First-principles data

We ran GGA-PBEsol on trigonal Co3Si5P in P-3m1 (compare: mixture) and found that its volume calculated with the PBEsol functional is 12.46 Å3/atom and its PBEsol formation energy is -0.562 eV per atom.
When Sc6Al2N in Fm-3m (compare: mixture) is calculated with GGA-PBEsol, the volume calculated with the PBEsol functional is 18.81 Å3/atom, the PBEsol formation energy is -0.737 eV per atom and the maximum atomic moment m_max at the PBEsol level is 0.00 μ_B.
We ran GGA-PBEsol on trigonal HfMg2N2 in P-3m1 (compare: mixture) and found that its volume calculated with the PBEsol functional is 13.28 Å3/atom and its PBEsol formation energy is -1.160 eV per atom.